First-principles data

Task: estimate the r2SCAN result for Sc3Te in Cmcm, orthorhombic.
Answer: ΔEf -0.70 eV/atom

Task: estimate the rVV10 result for As4SeS3Br4 in Cm, monoclinic.
Answer: ΔEf -0.46 eV/atom

Task: estimate the PBEsol result for AuGa3Y4 in Cm, monoclinic.
Answer: ΔEf -0.72 eV/atom

Q: What does PET-MAD-S 1.6 (machine-learned potential) give for Hf2TiN2 in C2/m?
A: The ΔEf is -1.61 eV/atom.

Q: What does PBEsol give for AuSnAs in C2?
A: The ΔEf is -0.08 eV/atom.

Task: estimate the r²SCAN+D3(BJ) result for Ga4AlAs5 in Cm (remark: doubtful: it includes the strain energy of another functional's geometry).
Answer: ΔEf -0.47 eV/atom

Q: What does BEEF-vdW give for LaNb2O6 in C2/m (remark: doubtful: it includes the strain energy of another functional's geometry)?
A: The ΔEf is -2.97 eV/atom.

Q: What does PET-MAD-S 1.6 (machine-learned potential) give for Al3Rh in P6_3/mmc, hexagonal?
A: The ΔEf is -0.71 eV/atom.